Simulation summary

Calculations on Sn₂BiSb₄ (space group R-3m) with DFT (r2SCAN) yield a formation enthalpy of 0.06 eV per atom. Calculations on Na₂FeO₄ (space group Cmcm) with r2SCAN+U yield a formation enthalpy of -1.31 eV per atom. Experiment gives Na2FeO4 (phase not stated) a formation enthalpy of -251 kcal/mol.